Rh<sub>4</sub>VMg<sub>3</sub> [P4/mmm], (110) face, 10.8 Å thick film by r2SCAN -> average distance from each atom to its closest neighbor 2.571 Å, film thickness measured between the outermost atomic centers 8.936 Å, separation of the closest pair of atoms 2.377 Å
PtLa<sub>4</sub>SeS<sub>2</sub> [P2/m], point defect P<sub>Se</sub>, site fraction 1/4 by HSE06 -> energy of substitution 0.86 eV
GaMo<sub>3</sub>Se<sub>3</sub> [P6<sub>3</sub>/m], point defect Pb<sub>Ga</sub>, site fraction 1/4 by r2SCAN+rVV10 (remark: doubtful) -> energy of substitution -0.07 eV
Zn<sub>2</sub>MoHf<sub>2</sub> [Cmmm], (100) face, 7.3 Å thick film by r2SCAN -> average distance from each atom to its closest neighbor 2.609 Å, film thickness measured between the outermost atomic centers 5.829 Å, separation of the closest pair of atoms 2.433 Å
SrCaMgP2 [Cmc21] by r2SCAN -> incompressibility 49 GPa
Zr3Pt [Pm-3n] by PBEsol -> density of states within about 0.4 eV of the Fermi energy 1.068 states/eV per atom
chalcopyrite SnCdSb<sub>2</sub> by MACE-MPA-0 (machine-learned potential) -> C<sub>44</sub> 15.66 GPa, ν<sub>VRH</sub> 0.368, longitudinal sound velocity v<sub>l</sub> (polycrystalline) 3.175 km/s, isotropic aggregate V<sub>S</sub> 1.452 km/s, Debye temperature from elastic constants 147.7 K
Y<sub>4</sub>Sb<sub>3</sub>Bi [I4/mmm] by HSE06 (remark: doubtful: the average over energy may be far from the value at the Fermi level itself, and can even change the other way) -> density of states within about 0.4 eV of the Fermi energy 0.094 states/eV per atom
Hf2Zr3CrN6 [P-3m1], V substituting for Hf, 1 in 6 by r2SCAN -> lattice parameter a 3.180 Å, c-axis lattice parameter 15.46 Å, mean distance between the dopant and its 6 nearest neighbours 2.230 Å, lattice volume change on a per-atom basis -0.751 %
NiPd<sub>3</sub>Co<sub>2</sub>Fe<sub>6</sub> [P4mm], point defect Cu<sub>Co</sub> (site 2 of 2), 25% Cu doping by MS0 -> density of states within about 0.4 eV of the Fermi energy 0.613 states/eV per atom, degree of spin polarisation around E<sub>F</sub> -50.82 %, M<sub>tot</sub> per cell 43.88 Bohr magnetons, largest local spin magnetic moment μ<sub>spin</sub> 3.082 Bohr magnetons
ordered Cs<sub>2</sub>AgP<sub>0.5</sub>As<sub>0.5</sub> [Amm2] by r2SCAN -> formation enthalpy -0.45 eV per atom
ordered Mg<sub>0.25</sub>Cd<sub>0.75</sub>S<sub>0.5</sub>Te<sub>0.5</sub> [Cm] by GLLB-SC -> calculated energy gap 1.80 eV
MnRhCoZn [F-43m] by PBEsol -> lattice parameter a 5.782 Å, volumetric mass density 9.696 g/cc, average distance from each atom to its closest neighbor 2.504 Å, separation of the closest pair of atoms 2.504 Å
AgCo<sub>4</sub>Ta [F-43m], point defect Vac<sub>Ta</sub><sup>0</sup>, 24-atom host supercell by PBEsol -> average nearest-neighbor outward relaxation at the defect site 0.000 Å, maximum atomic displacement in the host lattice 0.099 Å
CsScS2 [P63/mmc], (11-20) surface, 3.8 Å film by r2SCAN -> E<sub>vac</sub> − E<sub>CBM</sub> 2.00 eV
SnRhY<sub>2</sub> [P2<sub>1</sub>/m], (100) face, 5.8 Å thick film by r2SCAN+D3(BJ) -> surface energy γ 1.27 J m-2
HfK<sub>2</sub>PoO<sub>6</sub> [Fm-3m], point defect Zr<sub>Hf</sub>, site fraction 1/4 by HSE06 -> energy of substitution 0.07 eV
Nb<sub>2</sub>PtSe<sub>6</sub> [C2/m], point defect Vac<sub>Se</sub><sup>0</sup> (site 3 of 3), 27-atom host supercell by HSE06+D3(BJ) -> density of states within about 0.4 eV of the Fermi energy 0.242 states/eV per atom
ordered Cd<sub>0.2</sub>Hg<sub>0.8</sub>S<sub>0.2</sub>Se<sub>0.8</sub> [Imm2], (010) face, 8.6 Å thick film by HSE12s -> calculated energy gap 1.44 eV
Sn<sub>4</sub>Co [Ccce], (010) face, 23.0 Å thick film by PET-OMat-S (machine-learned potential) -> surface energy γ 0.45 J m-2
ordered CuIn<sub>0.5</sub>Al<sub>0.5</sub>Te<sub>2</sub> [I-42m], (100) face, 12.2 Å thick film by r2SCAN -> surface energy γ 0.55 J m-2
InZnZr<sub>4</sub> [C2/m], (110) face, 14.5 Å thick film by HISS -> work function 3.77 eV
Al<sub>2</sub>Cu<sub>2</sub>Ca [P4/nmm], point defect N<sub>i</sub><sup>0</sup>, 30-atom cell, chemical potentials of the pure elements by PET-MAD-S 1.6 (machine-learned potential) -> E<sub>form</sub> -0.55 eV
BaAs3 [P21/c], (010) surface, 7.8 Å film by HSE06 (remark: doubtful: the gap is so narrow that the bands may be crossed or inverted) -> calculated energy gap 0.12 eV
Bi<sub>2</sub>In<sub>3</sub>SbS<sub>6</sub> [Cm] by vdW-DF2 -> cell volume per atom 30.6 Å3/atom
NbHf<sub>3</sub>CN<sub>2</sub> [I4mm], point defect Ti<sub>Hf</sub> (4-fold site), site fraction 1/15 by TM (remark: doubtful: it includes the strain energy of another functional's geometry) -> energy of substitution 0.06 eV
Al, point defect Ta<sub>Al</sub>, 6.25% Ta doping by MN15-L -> density of states within about 0.4 eV of the Fermi energy 0.413 states/eV per atom
HfCoSi [P4/nmm] by r2SCAN+rVV10 -> density of states within about 0.2 eV of the Fermi energy 0.641 states/eV per atom
AgSbSe3 [C2/m], neutral Sb vacancy, 30-atom cell, from the pure elements by HSE06 (remark: doubtful: it includes the strain energy of another functional's geometry) -> E<sub>form</sub> 1.99 eV
OsCeSi<sub>3</sub> [I4mm], point defect Vac<sub>Ce</sub><sup>0</sup>, 25-atom host supercell by HSE06 -> density of states within about 0.4 eV of the Fermi energy 0.435 states/eV per atom
MoNb<sub>2</sub>Ti [Fm-3m], (110) face, 11.3 Å thick film by HSE06 -> calculated energy gap 0.00 eV
Sn<sub>4</sub>Rh<sub>3</sub> [R-3m] by vdW-DF-cx -> calculated energy gap 0.00 eV